| crystal | system | theory | remark | isotropic hyperfine parameter a for ²⁷Al [MHz] | ²⁷Al anisotropic hyperfine constant b (A∥ = a + 2b) [MHz] |
|---|---|---|---|---|---|
| Al1 N1 | magnesium on the aluminum site next to magnesium on the aluminum site (MgAl–MgAl), charge 0, spin 1, about Cs symmetry, nucleus: Al with 4 N at 1.89 to 1.90 Å, 5.76 Å from the atom with the most spin | r2SCAN on HSE06 geometries | the isotropic part lacks core polarization | 3.28 | 0.23 |
| α-Al2O3 | silicon on the aluminum site next to silicon on the aluminum site (SiAl–SiAl), charge -1, spin 1/2, about C3 symmetry, nucleus: Al with 6 O at 1.89 to 1.97 Å, 2.85 Å from the atom with the most spin | DD-PBE0 on HSE06 geometries | this charge is never the stable one; the isotropic part lacks core polarization | -4.54 | 3.97 |